Simulation summary

RPBE//r²SCAN+rVV10 predicts that the etch step (*Si)(*SiH)2SiH + HBr(g) → (*SiH)2SiHBr + *SiH (HBr breaking the Si-Si back bond) on Si(110), with one H on each top Si atom (1.25 nm² cell) (remark: not checked against measurements) has a reactant adsorption energy (negative if bound) of 0.05 eV and a relative energy of the product (separated reactants = 0) of 0.02 eV.

RPBE//r²SCAN+rVV10 predicts that the etch step *HfF4 + HF(g) → *HfF4-F + H (on 1 O) (HF splitting its H-F bond) on am-HfO$_2$ with 6.7 F per nm² of surface (bonded neighbors of one Hf in the initial state: O (1.96, 2.03, 2.03 Å), F (2.16, 2.18, 2.25, 2.43 Å), lateral cell area 1.19 nm²) (remark: not checked against measurements; one patch of a glass that a learned potential made; one site of one small amorphous model; the surface is metastable, as it has a lower form) has an adsorption energy before reaction (negative if bound) of -0.64 eV.

RPBE//r²SCAN+rVV10 gives the reaction PH3(g) → PH2* + H* (dissociative adsorption) at the two atoms of one dimer (bare Si and bare Si) on clean Si0.5Ge0.5(001)-2×1 (2.46 nm² cell) (remark: not checked against measurements; one random arrangement of the alloy) an adsorption energy before reaction (negative if bound) of -0.74 eV and a product energy referenced to the separated reactants of -1.66 eV.

ωB97M-V//r²SCAN+rVV10 gives the etch step (*O)3Si(OH) + HBr(g) → (*O)3SiBr + H2O(g) (HBr replacing OH) on a-SiO$_2$ surface, OH coverage 4.1 nm⁻² (Si site with initial Si–O bond lengths of 1.59, 1.61, 1.64 and 1.65 Å, cell area 1.45 nm²) (remark: not checked against measurements; one patch of a glass that a learned potential made; one site of one small amorphous model; the surface is metastable, as it has a lower form) an adsorption energy before reaction (negative if bound) of -0.35 eV, a reaction energy from the separated reactants to the separated products of 0.55 eV, a final-state energy before desorption, relative to the separated reactants of 0.34 eV and a desorption energy (E$_{des}$) of the gas-phase product of 0.21 eV.

RPBE//r²SCAN+rVV10 gives the etch step HCl(g) → Cl (on 1 Ga) + H (on 1 As) (HCl splitting its H-Cl bond, starting over Ga and As) on bare GaAs(110) (1.35 nm² cell) (remark: not checked against measurements) a reactant adsorption energy (negative if bound) of 0.10 eV and a relative energy of the product (separated reactants = 0) of -0.73 eV.

RPBE//r²SCAN+rVV10 predicts that the reaction AsH3(g) → AsH2* + H* (dissociative adsorption) at the two atoms of one dimer (bare Si and bare Si) on clean 2×1-reconstructed Si(001) surface with one Sn impurity just beneath the reaction site (periodic surface cell, 2.36 nm²) (remark: not checked against measurements; the adsorbed state is at another site) has an adsorption energy before reaction (negative if bound) of -0.42 eV.

rev-vdW-DF2//r²SCAN+rVV10 gives the reaction O-H* + HfCp(NMe2)3 → O-Hf(C5H5)(NMe2)2* + HNMe2 (first ligand exchange) on hydroxylated monoclinic ZrO2(001), with 7.5 bridging OH per nm² (1.07 nm² cell) (remark: not checked against measurements; a ligand has slipped in that state) a reactant adsorption energy (negative if bound) of -0.97 eV.

HSE06-D3(BJ)//r²SCAN+rVV10 with a ωB97M-V cluster correction predicts that the etch step (*N)HfF3 + H2O(g) → *NH + HfF3(OH)(g) (H2O breaking the last Hf-N back bond; once the site has reacted with 2 HF; Hf in place of the reacting Si atom; the site also has a dative bond to *NH2) on NH$_2$/NH-terminated β-Si$_3$N$_4$(0001) (6.0 NH$_2$/nm², 6.0 NH/nm²) (supercell cross-section 1.50 nm²) (remark: not checked against measurements) has a reactant adsorption energy (negative if bound) of -0.47 eV, a reaction energy from separated reactants to separated products of 1.17 eV, an adsorbed product complex energy with respect to the isolated reactants of -0.83 eV and a desorption energy of the gas-phase product of 1.99 eV.